Computed values

| formula | case | method | remark | thermochemical threshold energy at 0 K [eV] |
|---|---|---|---|---|
| formation of the GeOI⁺/I⁻ ion pair (cation rearranged) in electron collisions with free GeOI2 molecules | - | CCSD(T)//ωB97X-D3(BJ) | not checked against measurements | 7.26 |
| electron-induced cleavage of a free TiF4(AsH3) molecule into neutral TiF4, the AsH3⁺ fragment ion and 2 outgoing electrons | - | ωB97M-V//ωB97X-D3(BJ) | not checked against measurements | 9.82 |
| the gas-phase dissociative electron attachment e⁻ + Zn(NEt2) → Zn + NEt2⁻ | - | B2GP-PLYP-D3(BJ)//ωB97X-D3(BJ) | not checked against measurements | -0.17 |
| the gas-phase dissociative electron attachment e⁻ + SiF2(OMe) → SiF(OMe) + F⁻ | - | B2GP-PLYP-D3(BJ)//ωB97X-D3(BJ) | not checked against measurements | 1.14 |
| the gas-phase dissociative electron attachment e⁻ + PH2(NMe2) → PH(NMe2) + H⁻ | - | B2GP-PLYP-D3(BJ)//ωB97X-D3(BJ) | not checked against measurements | 2.53 |
| polar dissociation of an isolated TiCl(OH)3 molecule to Ti(OH)3⁺ and Cl⁻ by electron impact | - | ωB97M-V//ωB97X-D3(BJ) | not checked against measurements | 7.94 |
| the gas-phase dissociative ionization e⁻ + MgBr(NH2) → MgBr⁺ + NH2 + 2 e⁻ | - | ωB97M-V//ωB97X-D3(BJ) | not checked against measurements | 11.12 |
| polar dissociation of an isolated GaFBr2 molecule to GaBr2⁺ and F⁻ by electron impact | - | ωB97M-V//ωB97X-D3(BJ) | not checked against measurements | 9.57 |
| gas-phase dissociative ionization e⁻ + InMe2(NSi2H6) → InMe(NSi2H6)⁺ + CH3 + 2 e⁻ | - | CCSD(T)//ωB97X-D3(BJ) | not checked against measurements | 9.06 |
| the gas-phase dissociative ionization e⁻ + WSCl → WS + Cl⁺ + 2 e⁻ | - | CCSD(T)//ωB97X-D3(BJ) | not checked against measurements; a ground state's spin is unsure | 17.48 |
| gas-phase dissociative ionization e⁻ + LaEtCl2 → LaCl2 + C2H5⁺ + 2 e⁻ | - | PBE0-D3(BJ)//ωB97X-D3(BJ) | not checked against measurements | 10.80 |
| gas-phase fragmentation of InCl2(NiPr2) into separated NiPr2⁺ (isomerized) and InCl2⁻ ions by inelastic electron scattering | - | PBE0-D3(BJ)//ωB97X-D3(BJ) | not checked against measurements | 4.23 |
| polar dissociation of an isolated SiHClBr molecule to SiHCl⁺ and Br⁻ by electron impact | - | B2GP-PLYP-D3(BJ)//ωB97X-D3(BJ) | not checked against measurements | 8.47 |
| gas-phase ion-pair formation e⁻ + Ir(hfac)(CO) → Ir(CO)⁺ + hfac⁻ + e⁻ | hfac: hexafluoroacetylacetonato | PBE0-D3(BJ)//ωB97X-D3(BJ) | not checked against measurements | 8.33 |
| F-atom loss on electron ionization of gaseous SnF3 (products: SnF2⁺ + F + 2 e⁻) | - | PBE0-D3(BJ)//ωB97X-D3(BJ) | not checked against measurements | 13.51 |
| gas-phase dissociative electron attachment e⁻ + InMe3(OH2) → InMe2(OH2)⁻ (as loosely held pieces) + CH3 | - | r²SCAN-D4//ωB97X-D3(BJ) | not checked against measurements | 1.26 |
| gas-phase dissociative electron attachment e⁻ + Si(OEt)3 → Si(OEt)2⁻ + OEt | - | r²SCAN-D4//ωB97X-D3(BJ) | not checked against measurements; a structure keeps a stray imaginary mode | 2.89 |
| gas-phase dissociative ionization e⁻ + TiCl3(OEt) → TiCl2(OEt)⁺ + Cl + 2 e⁻ | - | PBE0-D3(BJ)//ωB97X-D3(BJ) | not checked against measurements | 12.00 |
| the gas-phase dissociative ionization e⁻ + TaOCl → TaCl + O⁺ + 2 e⁻ | - | ωB97M-V//ωB97X-D3(BJ) | not checked against measurements; a ground state's spin is unsure; spin-contaminated; lacks the spin-orbit correction | 21.80 |
| the gas-phase dissociative electron attachment e⁻ + AlHMe → AlH + CH3⁻ | - | PBE0-D3(BJ)//ωB97X-D3(BJ) | not checked against measurements | 2.14 |
| gas-phase dissociative electron attachment e⁻ + MoO2(NEtMe) → MoO2⁻ + NEtMe | - | PBE0-D3(BJ)//ωB97X-D3(BJ) | not checked against measurements | 1.74 |
| the gas-phase dissociative ionization e⁻ + PO2I → PO2 + I⁺ + 2 e⁻ | - | PBE0-D3(BJ)//ωB97X-D3(BJ) | not checked against measurements | 12.61 |
| gas-phase dissociative electron attachment e⁻ + ZnH(NMe2) → Zn(NMe2)⁻ + H | - | ωB97M-V//ωB97X-D3(BJ) | not checked against measurements | 2.10 |
| gas-phase dissociative electron attachment e⁻ + IrCp(PF3) → Ir(PF3)⁻ + Cp | - | PBE0-D3(BJ)//ωB97X-D3(BJ) | not checked against measurements; a ground state's spin is unsure | 2.14 |
| SF4CF3 + F⁺ + 2e⁻ channel in the electron ionization of gas-phase CF3SF5 | parent molecule: trifluoromethylsulfur pentafluoride | ωB97M-V//ωB97X-D3(BJ) | not checked against measurements | 21.78 |
| Fe(CO) + I⁺ + 2e⁻ channel in the electron ionization of gas-phase FeI(CO) | - | PBE0-D3(BJ)//ωB97X-D3(BJ) | not checked against measurements; includes a large, rough spin-orbit shift; a ground state's spin is unsure | 14.05 |
| gas-phase negative ion formation via e⁻ + NiHBr → NiBr⁻ + H | - | PBE0-D3(BJ)//ωB97X-D3(BJ) | not checked against measurements; a ground state's spin is unsure | 0.87 |
| gas-phase dissociative ionization e⁻ + Hf(NMe2)3(OH) → Hf(NMe2)3 + OH⁺ + 2 e⁻ | - | r²SCAN-D4//ωB97X-D3(BJ) | not checked against measurements | 18.62 |
| polar dissociation of an isolated MoO2Br molecule to MoOBr⁺ and O⁻ by electron impact | - | PBE0-D3(BJ)//ωB97X-D3(BJ) | not checked against measurements | 12.86 |
| gas-phase dissociative electron attachment e⁻ + HfCp2(OMe)2 → HfCp(OMe)2⁻ + Cp | - | PBE0-D3(BJ)//ωB97X-D3(BJ) | not checked against measurements | 3.52 |
| the gas-phase dissociative ionization e⁻ + Ru(chd)(CO)2 → Ru(CO)2 + chd⁺ + 2 e⁻ | chd: 1,3-cyclohexadiene | B2GP-PLYP-D3(BJ)//ωB97X-D3(BJ) | not checked against measurements | 10.92 |
| gas-phase dissociative electron attachment e⁻ + CoCl(tmeda) → Co(tmeda)⁻ (as loosely held pieces) + Cl | tmeda: tetramethylethylenediamine | r²SCAN-D4//ωB97X-D3(BJ) | not checked against measurements | 5.09 |